Computed values

According to transition-state theory on HSE06-D3(BJ)//r2SCAN+rVV10, the etch step (*Si)(*SiH)2SiCl + HF(g) → (*Si)(*SiH)SiClF + *SiH2 (HF breaking the Si-Si chain bond) on Si(110) with a monolayer of H (one on each outermost Si atom) (periodic slab with a lateral area of 1.25 nm²) (remark: r2SCAN+rVV10 missed its lab check on barriers) has a log10 of the rate of crossing the barrier in s⁻¹ (from the gas at 1 Torr, per free site, 25 °C) of -31.4, a log10 of the rate of crossing the barrier in s⁻¹ (from the gas at 1 Torr, per free site, 250 °C) of -16.7, a log10 of the rate of crossing the barrier in s⁻¹ (from the gas at 1 Torr, per free site, 600 °C) of -8.7, a log10 of the rate constant of crossing the barrier in s⁻¹ (from the adsorbed state, 25 °C) of -25.4 and a log10 of the rate constant of crossing the barrier in s⁻¹ (from the adsorbed state, 250 °C) of -9.5.